a free-standing (011) film of 10 cation layers cut from polar orthorhombic (Pca21) HfO2, polar axis c, bare
functional: r2SCAN+rVV10
remark: not checked against measurements; it may have no barrier to the lower form; only metastable
mean d(M–O_2c) at the P⁻ surface: 2.00 Å
average Bader charge of 2-fold cation-coordinated oxygen at the negatively polarized surface: -1.25 e
mean d(M–O_3c) at the P⁻ surface: 2.10 Å
average Bader charge of 3-fold cation-coordinated oxygen at the negatively polarized surface: -1.31 e

Ru (space group P63/mmc), Ta on Ru's site at the basal ⟨a⟩ edge dislocation, Burgers vector 1/3⟨11-20⟩, line along ⟨1-100⟩, glide plane (0001), one defect per 9.3 Å of line
functional: RPBE on PBEsol geometries
remark: the same calculation in r2SCAN missed its lab check in other metals
binding energy to the dislocation (positive = attractive): 1.04 eV

the gas-phase dissociative electron attachment e⁻ + Ir(C2H4) → Ir⁻ + C2H4
functional: B2GP-PLYP-D3(BJ)//ωB97X-D3(BJ)
remark: not checked against measurements
0 K thermochemical limit for the reaction: 0.66 eV

SiH₂I₂ adsorption on fluorinated β-Ga₂O₃(010) (2.9 F_t and 8.7 F_br per nm²), coverage 0.73 per nm², reacted: split into SiH2FI (with F from the surface, on Ga) and I (on Ga), 1 I-Si bond opened
functional: RPBE-D3//r2SCAN+rVV10
remark: not checked against measurements; the surface is metastable, as it has a lower form; other products may be lower
ΔE_ads, reactive, from the gas phase (exothermic < 0): -1.64 eV

clean molybdenum (110) surface, reaction Ru(tmm)(CO)3 → Ru(tmm)(CO)2* + CO* (Ru(tmm)(CO)3 = tricarbonyl(trimethylenemethane)ruthenium) at a full inhibitor layer of trimethoxy(propyl)silane (bound by Si(nPr)(OMe)3 → SiC5H13O2* + CH2O* + ½ H2; 2.0 per nm²), 1.54 nm² cell, gas at 10 Pa
functional: transition-state theory on r2SCAN+rVV10
remark: not checked against measurements; from a constrained structure, not a true saddle; the inhibitors move aside, over an unknown barrier; the top may be a constrained point on the way into the layer; with estimated vibrations
log10 of the pre-exponential factor for the reaction from the adsorbed state in s⁻¹ at 250 °C: 11.0
log10 of the forward rate constant from the adsorbed state (s⁻¹) at 250 °C: 3.1

aqueous [Mo(OH)(H2O)5]²⁺, octahedral, quartet
functional: ωB97M-V/SMD//B3LYP-D4 with no outer waters
HOMO energy: -8.448 eV
E(LUMO) (may correspond to a diffuse state): 0.310 eV
gas-to-solution transfer energy (continuum solvent model): -969.6 kJ/mol
μ (center-of-mass origin): 10.19 D

aqueous [Cu(C2HO4)(H2O)5]⁺, octahedral, doublet, ligand bound by 1 carboxyl O, protonated at carboxyl O; ligand, in any protonation state: oxalate
functional: ωB97M-V/SMD//B3LYP-D4 with no outer waters
intrinsic atomic orbital (IAO) charge of the Cu atom: 1.45 e
intrinsic atomic orbital charge on the oxalate ligand: -0.76 e
IAO charge per coordinated H2O (avg.): 0.06 e
most positive H atomic charge (IAO): 0.439 e
net spin population (α − β) on Cu: 0.80

h-BN-like AlN with 41.7% Sc substitution on the cation sublattice, layers constrained to be planar, clamped to the wurtzite phase's (0001) plane at 0% biaxial strain, one quasi-random Al28Sc20N48 cell
functional: r2SCAN+rVV10
remark: not checked against measurements
a-axis lattice constant: 3.308 Å
unit-cell parameter c: 4.486 Å

interstitially incorporated Ir in amorphous HfO₂, charge -1, Fermi level at mid-gap, mean over cells' lowest sites
functional: r2SCAN+rVV10 on r2SCAN geometries
remark: not checked against measurements; a learned potential made the glass; the glass settled further in some cells
dissolution energy relative to bulk Ir: 3.78 eV
E_sol vs. isolated Ir atom: -3.80 eV

amorphous InGaZnO_x (In/Ga/Zn molar ratio 3/2/1), Zn atom (bonded to 4 O at 2.03 to 2.11 Å), defect-free, quenched sample 2
functional: r2SCAN with semicore states
remark: such values missed their lab check; a learned potential made the glass
⁶⁷Zn quadrupolar coupling constant C_Q: 15.6 MHz

clean copper (111) surface, reaction RuO4 → RuO3* + O* at a full inhibitor layer of ethanol (bound by EtOH → C2H5O* + ½ H2; 4.7 per nm²), less one molecule per cell,, 1.48 nm² cell
functional: rev-vdW-DF2//r2SCAN+rVV10
remark: not checked against measurements; an unconfirmed saddle; its electronic state is in doubt; the inhibitors move aside, over an unknown barrier
saddle-point energy relative to the isolated reactants: -2.26 eV
activation barrier from the adsorbed state: 0.53 eV
ΔE‡ shift of the TS level by the inhibitor (inhibited − uninhibited, best site on each): -0.47 eV

a-In-Zn-O (cation ratio In:Zn = 1:3), O atom (of a hydroxyl; neighbours Zn at 1.96 Å (which has 4 O), Zn at 2.10 Å (5 O), Zn at 2.13 Å (4 O); H at 0.981 Å; 0.98 Å from the defect) at interstitial H (charge +1; as a hydroxyl; nearest metals Zn at 2.5 Å, Zn at 2.5 Å, Zn at 2.6 Å, Zn at 2.6 Å and Zn at 2.6 Å)
functional: LAK ΔSCF on r2SCAN geometries
remark: a learned potential made the glass; includes a lasting rearrangement of the glass; without the cell's charged background, about 0.2 eV higher per unit of positive charge
O 1s core-level shift (CLS) from the mean O binding energy in the pristine film: 1.64 eV